Computed values

1. CsCl-type PdLi, -1% (001) biaxial strain: GGA-PBEsol softest optical mode frequency at q = 0 (negative if unstable) 396.2 cm^-1
2. triclinic CuPbF₆ [P1̄, triclinic], under +2.25% shear between [001] and [100]: HSEsol highest spin moment of any atom 0.847 μB
3. orthorhombic PbRuO₄ [Cmmm, orthorhombic]: LDA net magnetic moment μ 0.00 μB/atom
4. monoclinic NbMo₃N₄ [C2/m, monoclinic], +0.5% (010) biaxial strain: GGA-PBE maximum first-shell bond length around molybdenum 2.238 Å, strain component in the direction normal to (010) -0.370 %